Q: What does r2SCAN meta-GGA give for CaRhGa2 (space group Pnma)?
A: The width of hyperbolic range is 0.00 eV and the mean interband ε2 from 800 to 2500 nm is 34.

Task: estimate the r2SCAN meta-GGA result for La2Pd4Al3 (space group Cmce).
Answer: width of hyperbolic range 0.00 eV and mean interband ε2 from 800 to 2500 nm 44

Task: estimate the r2SCAN meta-GGA result for In3Ga3Sn (space group P6_3/m).
Answer: width of hyperbolic range 0.00 eV and mean interband ε2 from 800 to 2500 nm 91

Q: What does r2SCAN meta-GGA give for HfAu4Al3 (space group R-3m)?
A: The width of hyperbolic range is 0.00 eV and the mean interband ε2 from 800 to 2500 nm is 47.